Hf4NbCN4 [R3m], neutral Hf vacancy (site 4 of 4), 30-atom cell, from the pure elements | HSE (remark: doubtful: it includes the strain energy of another functional's geometry) | formation enthalpy 1.8 eV
Ag3Al5 [P2/m], neutral missing Al atom (next to 5 Ag and 7 Al), 32-atom host supercell, Ag-rich regime | DFT-LDA (remark: doubtful: it includes the strain energy of another functional's geometry) | formation enthalpy 0.9 eV
Zr2TiPd2Ni2As4 [P1], neutral Ni self-interstitial, relative to the pure elements, supercell of 33 atoms | HSE (remark: doubtful: it includes the strain energy of another functional's geometry) | formation enthalpy 0.0 eV
Hf3ZrS7Se [Pm], neutral missing S atom (site 4 of 7), relative to the pure elements, supercell of 24 atoms | r2SCAN+rVV10 | formation enthalpy 4.6 eV
Ga8Te3Se5 [Pm], neutral Te interstitial, 32-atom cell, from the pure elements | DFT-LDA (remark: doubtful: it includes the strain energy of another functional's geometry) | formation enthalpy 1.4 eV
In8N3As5 [Pmm2], neutral missing In atom (site 5 of 5), relative to the pure elements, supercell of 32 atoms | vdW-DF-cx (remark: doubtful: it includes the strain energy of another functional's geometry) | formation enthalpy 2.3 eV
SrRh2SiGe [I4mm], neutral missing Rh atom, relative to the pure elements, supercell of 25 atoms | HSE (remark: doubtful: it includes the strain energy of another functional's geometry) | formation enthalpy 2.8 eV
La2Ir4CoAs3 [P-4m2], neutral Ar interstitial, relative to the pure elements, supercell of 30 atoms | r²SCAN (remark: doubtful) | formation enthalpy 7.9 eV
SnGe6Se3Te4 [Cm], neutral Te vacancy (site 1 of 4), 42-atom cell, from the pure elements | r2SCAN+SOC (remark: doubtful: it includes the strain energy of another functional's geometry) | formation enthalpy 2.3 eV
Hg2Zn5S6Se [P1], neutral Hg vacancy (next to 4 S), 28-atom cell, from the pure elements | r²SCAN | formation enthalpy 2.7 eV
CaMg8Cu4 [C2/m], neutral missing Cu atom, relative to the pure elements, supercell of 26 atoms | PET-OMat-S (machine-learned potential) | formation enthalpy 1.0 eV
RbGeBr2I [P21/m], neutral Rb vacancy, 30-atom cell, from the pure elements | HSE | formation enthalpy 4.3 eV
InGa3Al4Se8 [P3m1], neutral missing Ga atom (site 3 of 3), relative to the pure elements, supercell of 48 atoms | rVV10 | formation enthalpy 1.7 eV
SrPdAg4 [F-43m], neutral missing Sr atom, relative to the pure elements, supercell of 24 atoms | GGA-PBEsol | formation enthalpy 3.3 eV
Cs2BrClF2 [I4mm], neutral missing Cs atom (site 1 of 2), relative to the pure elements, supercell of 30 atoms | GGA-PBEsol | formation enthalpy 5.0 eV
MgY2Al [P4/mmm], neutral Y-on-Al antisite, relative to the pure elements, supercell of 32 atoms | r²SCAN | formation enthalpy 1.9 eV